Simulation summary

Task: estimate the DFT-PBEsol result for zirconium at the Σ9 (221)[1-10] symmetric tilt grain boundary in fcc copper (one solute atom per 0.77 nm²) (remark: the same calculation in r2SCAN missed its lab check).
Answer: segregation energy from a substitutional site in bulk Cu (negative if bound) (most stable site) -0.74 eV